Simulation summary

When Pd (fcc, Fm-3m) is measured, the mean surface energy is 2.1 J/m². When a (001)-oriented surface of Pd (3.9 Å film) is calculated with DFT-PBE (remark: doubtful: it includes the strain energy of another functional's geometry), the surface energy γ is 1.50 J/m^2. When a (010)-oriented surface of orthorhombic AlAs3Ga2 [Imm2] (6.0 Å film) is calculated with MS2 (remark: doubtful: it includes the strain energy of another functional's geometry), the surface energy γ is 0.76 J/m^2. When a (111)-oriented surface of L12 Fe3Ni [Pm-3m] (6.0 Å film) is calculated with MEAM (force field), the surface energy γ is 2.01 J/m^2. When a (010)-oriented surface of orthorhombic Ge2N2O [Cmc21] (8.8 Å film) is calculated with DFT-PBE, the surface energy γ is 1.44 J/m^2.